[DFT-r2SCAN] FeNb4Se8 [P63/mmc]: formation energy = -1.0 eV per atom
[r2SCAN+rVV10] Sm8CrTe13Cl [Cmc21]: formation energy = -1.7 eV per atom
[DFT-r2SCAN] TiMnNi2Pt2Al2 [P-4m2]: formation energy = -0.8 eV per atom
[DFT-r2SCAN] Sr2ZrSnO6 [Fm-3m]: formation energy = -3.0 eV per atom
[DFT-r2SCAN] Mg2PtAg [Fm-3m]: formation energy = -0.6 eV per atom
[DFT-r2SCAN] KEuAsO4 [P21/m]: formation energy = -2.2 eV per atom
[DFT-r2SCAN] NH4Ho(SO4)2·H2O [P21/c]: formation energy = -1.6 eV per atom
[DFT-r2SCAN] Mg2RhPt [P4/mmm]: formation energy = -0.7 eV per atom